DFT results

| formula | space group | method | remark | formation energy referenced to the I-42m phases of Cu2CdGeTe4 and Ag2CdGeTe4 [meV atom⁻¹] |
|---|---|---|---|---|
| Ag1 Cd1 Cu1 Ge1 Te4 | C2, monoclinic | DFT-HSE06 | doubtful: it includes the strain energy of another functional's geometry | 0.853 |